Crystal, System, Theory, Result
second transition state in the aqueous cleavage of the Si-Si bond of Si(SiH3)2F-SiH3 (a cluster model of silicon) by water, "3 further explicit waters, in pure water, associative path; at this point: Si-Si breaks and 2 H transfers", B3LYP-D4/C-PCM, length of the Si–Si bond to the leaving group 3.741 Å; magnitude of the imaginary wavenumber 46 cm^-1
second transition state in the aqueous oxidation of the Si-Si bond of Si(OH)3-SiH3 (a cluster model of silicon) by H2O2 with HCl, "3 further explicit waters, etchant at 1 mol/L, its parts already together, multistep oxidation; at this point: H transfer", B3LYP-D4/C-PCM, length of the Si–Si bond to the leaving group 2.349 Å; magnitude of the imaginary wavenumber 172 cm^-1
the first intermediate in the aqueous cleavage of the Si-Si bond of SiH(OH)2-SiH3 (a cluster model of silicon) by HF2⁻, "3 further explicit waters, etchant at 1 mol/L, associative path; at this point: adduct", B3LYP-D4/C-PCM, length of the Si–Si bond to the leaving group 2.359 Å; d(Si–F) of the new bond 1.777 Å; angle between the newly formed bond and the leaving-group bond 87 degrees
"intermediate in the aqueous oxidation of the Si-Si bond of SiF2-Si on an edge of a ten-atom cage cut from silicon and capped with H, as on a (100) face (a cluster model of silicon) by H2O2", "3 further explicit waters, etchant at 1 mol/L, multistep oxidation; at this point: adduct", B3LYP-D4/C-PCM, length of the Si–Si bond to the leaving group 2.372 Å; d(Si–O) of the new bond 1.851 Å; angle between the newly formed bond and the leaving-group bond 85 degrees
the first transition state in the aqueous cleavage of the Si-Si bond of Si(SiH3)2(OH)-SiH3 (a cluster model of silicon) by HF with acetic acid, "3 further explicit waters, etchant at 1 mol/L, its parts already together, associative path; at this point: Si-F forms", B3LYP-D4/C-PCM, length of the Si–Si bond to the leaving group 2.395 Å; magnitude of the imaginary wavenumber 110 cm^-1; forming Si–F bond distance 2.124 Å; attack angle relative to the bond to the leaving group 174 degrees
first transition state in the aqueous oxidation of the Si-Si bond of SiF3-Si(SiH3)3 (a cluster model of silicon) by H2O2, "3 further explicit waters, etchant at 1 mol/L, multistep oxidation; at this point: Si-O forms and H transfer", B3LYP-D4/C-PCM, length of the Si–Si bond to the leaving group 2.353 Å; magnitude of the imaginary wavenumber 496 cm^-1; forming Si–O bond distance 1.910 Å; attack angle relative to the bond to the leaving group 88 degrees
fourth transition state in the aqueous oxidation of the Si-Si bond of Si(SiH3)F2-SiH3 (a cluster model of silicon) by HO2⁻, "3 further explicit waters, etchant at 1 mol/L, multistep oxidation; at this point: Si-O forms, Si-Si breaks, O-O breaks and H transfer", B3LYP-D4/C-PCM, length of the Si–Si bond to the leaving group 2.484 Å; magnitude of the imaginary wavenumber 383 cm^-1
second transition state in the aqueous cleavage of the Si-Si bond of SiH2(OH)-Si(GeH3)3 (a cluster model of SiGe) by HF, "3 further explicit waters, etchant at 1 mol/L, associative path; at this point: Si-Si breaks", B3LYP-D4/C-PCM, length of the Si–Si bond to the leaving group 3.321 Å; magnitude of the imaginary wavenumber 49 cm^-1
first transition state in the aqueous cleavage of the Si-Si bond of Si(OH)-Si across the dimer of a nine-atom cage cut from Si(100) and capped with H (a cluster model of silicon) by HF2⁻, "3 further explicit waters, etchant at 1 mol/L, associative path; at this point: Si-F forms and 2 H transfers", B3LYP-D4/C-PCM, length of the Si–Si bond to the leaving group 2.376 Å; magnitude of the imaginary wavenumber 132 cm^-1; forming Si–F bond distance 2.166 Å; attack angle relative to the bond to the leaving group 78 degrees
first transition state in the aqueous oxidation of the Si-Si bond of SiH(OH)2-SiH3 (a cluster model of silicon) by peracetic acid, "3 further explicit waters, etchant at 1 mol/L, multistep oxidation; at this point: Si-O forms and H transfer", B3LYP-D4/C-PCM, length of the Si–Si bond to the leaving group 2.358 Å; magnitude of the imaginary wavenumber 338 cm^-1; forming Si–O bond distance 2.193 Å; attack angle relative to the bond to the leaving group 84 degrees
first intermediate in the aqueous cleavage of the Si-Si bond of Si(SiH3)F2-SiH3 (a cluster model of silicon) by water (helped by F⁻), "3 further explicit waters, etchant at 1 mol/L, associative path; at this point: adduct", B3LYP-D4/C-PCM, length of the Si–Si bond to the leaving group 2.355 Å; d(Si–O) of the new bond 1.711 Å; angle between the newly formed bond and the leaving-group bond 118 degrees
second transition state in the aqueous oxidation of the Si-Si bond of SiH2F-SiH3 (a cluster model of silicon) by H2O2, "3 further explicit waters, etchant at 1 mol/L, multistep oxidation; at this point: 2 Si-O bonds form, Si-Si breaks, O-O breaks and 2 H transfers", B3LYP-D4/C-PCM, length of the Si–Si bond to the leaving group 2.455 Å; magnitude of the imaginary wavenumber 537 cm^-1; forming Si–O bond distance 2.940 Å; attack angle relative to the bond to the leaving group 101 degrees
intermediate in the aqueous oxidation of the Si-Si bond of SiH2(OH)-SiH2OH (a cluster model of silicon) by peracetic acid, "3 further explicit waters, etchant at 1 mol/L, multistep oxidation; at this point: adduct", B3LYP-D4/C-PCM, length of the Si–Si bond to the leaving group 2.379 Å
second transition state in the aqueous cleavage of the Si-Si bond of Si(OH)3-SiH3 (a cluster model of silicon) by H2F3⁻, "3 further explicit waters, etchant at 1 mol/L, associative path; at this point: Si-Si breaks and 4 H transfers", B3LYP-D4/C-PCM, length of the Si–Si bond to the leaving group 3.353 Å; magnitude of the imaginary wavenumber 64 cm^-1
"first intermediate in the aqueous cleavage of the Si-Si bond of SiF-Si at a corner of a ten-atom cage cut from silicon and capped with H, as on a (111) face (a cluster model of silicon) by OH⁻", "3 further explicit waters, etchant at 1 mol/L, associative path; at this point: adduct", B3LYP-D4/C-PCM, length of the Si–Si bond to the leaving group 2.360 Å; d(Si–O) of the new bond 1.717 Å; angle between the newly formed bond and the leaving-group bond 119 degrees
second transition state in the aqueous cleavage of the Si-Si bond of SiH-Si across the dimer of a nine-atom cage cut from Si(100) and capped with H (a cluster model of silicon) by water, "3 further explicit waters, in pure water, direct path with no adduct; at this point: 2 H transfers", B3LYP-D4/C-PCM, length of the Si–Si bond to the leaving group 3.948 Å; magnitude of the imaginary wavenumber 1125 cm^-1
first intermediate in the aqueous cleavage of the Si-Si bond of SiH2(OH)-SiH2SiH3 (a cluster model of silicon) by OH⁻, "3 further explicit waters, etchant at 1 mol/L, associative path; at this point: adduct", B3LYP-D4/C-PCM, length of the Si–Si bond to the leaving group 2.376 Å
second transition state in the aqueous cleavage of the Si-Si bond of SiH(SiH3)2-SiH3 (a cluster model of silicon) by two HF, "3 further explicit waters, etchant at 1 mol/L, its parts already together, associative path; at this point: Si-Si breaks and H transfer", B3LYP-D4/C-PCM, length of the Si–Si bond to the leaving group 3.294 Å; magnitude of the imaginary wavenumber 331 cm^-1
first transition state in the aqueous cleavage of the Si-Si bond of SiH2(OH)-SiH2F (a cluster model of silicon) by water, "3 further explicit waters, in pure water, associative path; at this point: Si-O forms and 2 H transfers", B3LYP-D4/C-PCM, length of the Si–Si bond to the leaving group 2.319 Å; magnitude of the imaginary wavenumber 600 cm^-1; forming Si–O bond distance 1.819 Å; attack angle relative to the bond to the leaving group 101 degrees
third transition state in the aqueous cleavage of the Si-Si bond of Si(OH)3-SiH3 (a cluster model of silicon) by OH⁻, "no further explicit waters, etchant at 1 mol/L, associative path; at this point: H transfer", B3LYP-D4/C-PCM, length of the Si–Si bond to the leaving group 4.084 Å; magnitude of the imaginary wavenumber 1138 cm^-1
"first transition state in the aqueous cleavage of the Si-Si bond of SiHF-Si on an edge of a ten-atom cage cut from silicon and capped with H, as on a (100) face (a cluster model of silicon) by HF", "3 further explicit waters, etchant at 1 mol/L, associative path; at this point: Si-F forms and H transfer", B3LYP-D4/C-PCM, length of the Si–Si bond to the leaving group 2.347 Å; magnitude of the imaginary wavenumber 134 cm^-1; forming Si–F bond distance 2.325 Å; attack angle relative to the bond to the leaving group 84 degrees
aqueous SiH(GeH3)(SiH3)-SiH3, before any attack on the bond shown by the dash, B3LYP-D4/C-PCM, length of the Si–Si bond to the leaving group 2.345 Å
first transition state in the aqueous oxidation of the Si-Si bond of Si(GeH3)2(OH)-SiH3 (a cluster model of SiGe) by H2O2, "3 further explicit waters, etchant at 1 mol/L, multistep oxidation; at this point: Si-O forms and H transfer", B3LYP-D4/C-PCM, length of the Si–Si bond to the leaving group 2.348 Å; magnitude of the imaginary wavenumber 404 cm^-1; forming Si–O bond distance 2.008 Å; attack angle relative to the bond to the leaving group 90 degrees
"second transition state in the aqueous cleavage of the Si-Si bond of Si(OH)2-Si on an edge of a ten-atom cage cut from silicon and capped with H, as on a (100) face (a cluster model of silicon) by F⁻", "3 further explicit waters, etchant at 1 mol/L, associative path; at this point: Si-Si breaks", B3LYP-D4/C-PCM, length of the Si–Si bond to the leaving group 3.018 Å; magnitude of the imaginary wavenumber 65 cm^-1